WC-type hafnium monosulfide by DFT (r2SCAN) → volume 17 Å³ per atom